{"compound": "2H-AlN", "system": "sulfur-beryllium pair (S_N–Be_Al), charge +1, spin 1/2, about Cs symmetry, nucleus: N with 4 Al at 1.89 Å, 2.89 Å from the atom with the most spin", "method": "DFT-HSE06", "¹⁴N HFC principal value Aii (lowest in magnitude) [MHz]": 0.49, "intermediate-magnitude principal value of the ¹⁴N hyperfine tensor [MHz]": 0.53, "principal ¹⁴N hyperfine coupling constant of largest magnitude [MHz]": 7.18, "core contribution to A_iso(¹⁴N) [MHz]": -2.06}
{"compound": "c-BN", "system": "vacancy-carbon pair (V_B–C_B), charge -1, spin 1/2, about Cs symmetry, nucleus: N with 3 B at 1.51 to 1.52 Å, with the most spin", "method": "DFT-HSE06", "¹⁴N HFC principal value Aii (lowest in magnitude) [MHz]": 19.9, "intermediate-magnitude principal value of the ¹⁴N hyperfine tensor [MHz]": 20.0, "principal ¹⁴N hyperfine coupling constant of largest magnitude [MHz]": 126, "core contribution to A_iso(¹⁴N) [MHz]": -34.9}
{"compound": "wurtzite GaN", "space_group": "#186", "system": "chromium replacing gallium, charge -1, spin 2, about C3v symmetry, nucleus: N with 4 Ga at 1.93 to 1.96 Å, 4.95 Å from the atom with the most spin, mean of 6 alike", "method": "DFT-HSE06", "¹⁴N HFC principal value Aii (lowest in magnitude) [MHz]": 0.88, "intermediate-magnitude principal value of the ¹⁴N hyperfine tensor [MHz]": 0.89, "principal ¹⁴N hyperfine coupling constant of largest magnitude [MHz]": 1.14, "core contribution to A_iso(¹⁴N) [MHz]": -0.03}